Computed values

When a neutral Ga-on-Nb antisite in Nb2Zn3Ga [R-3m] (24-atom cell) is calculated with rev-vdW-DF2, the electronic DOS in a window of about ±0.4 eV centered on the Fermi energy is 0.472 states/eV per atom.
We ran HSE06 on Se at the P position in CdPPd5 [P4/mmm, #123] (1 of 4 replaced) and found that its electronic DOS in a window of about ±0.4 eV centered on the Fermi energy is 0.219 states/eV per atom.
We ran PBEsol on Ir3Ni [P4/mmm] and found that its electronic DOS in a window of about ±0.4 eV centered on the Fermi energy is 1.149 states/eV per atom.
We ran PBEsol on Ta at the Zr position (site 1 of 2) in HfInZr6 [P-6m2, #187] (doped with 16.7% tantalum) and found that its electronic DOS in a window of about ±0.4 eV centered on the Fermi energy is 1.035 states/eV per atom.